Simulation summary

| compound | symmetry | case | method | remark | result |
|---|---|---|---|---|---|
| scheelite-type HfGeO4 | - | point defect Pb_Ge, 1 out of 4 | optB86b-vdW | doubtful: it includes the strain energy of another functional's geometry | substitution energy 3.22 eV |
| Pt3Sn2SeS9 | Cm, monoclinic | two-dimensional crystal, 1 layer thick | SCAN+rVV10 | doubtful | EA 4.81 eV |
| Cd4ZnSTe4 | Imm2, orthorhombic | (100) facet, film thickness 8.9 Å | vdW-DF3-opt1 | doubtful: the cells may differ in a second way, such as a distortion that only some of them made, so their differences needn't come from the stated change | EA 4.15 eV |
| plutonium telluride (PuTe2) | P4/nmm, tetragonal | neutral point defect Vac_Pu, 24-atom host supercell | DFT-PBEsol | - | mean outward relaxation of the nearest neighbours around the defect 0.003 Å; largest host-atom relaxation distance 0.049 Å |
| SnGe3STe2Se | P1 | - | AM05 | - | average volume per atom 25.7 A^3/atom |
| Hf2Zr3S7Se3 | - | point defect Ti_Hf (next to 2 S and 4 Se) in a sheet, 1 out of 4 | DFT-HSE06 | - | computed maximum gap around the Fermi energy 1.419 eV; computed occupied-unoccupied gap 1.419 eV |
| delafossite AgAlO2 | R-3m, rhombohedral | point defect Cr_Ag, with 7.69% chromium | DFT-r2SCAN | doubtful | maximum atom-resolved spin moment 3.463 μ_B |
| Cu2HfSe2Te | C2/m, monoclinic | (110) facet, film thickness 7.7 Å | optB88-vdW | - | VBM depth below vacuum 5.45 eV |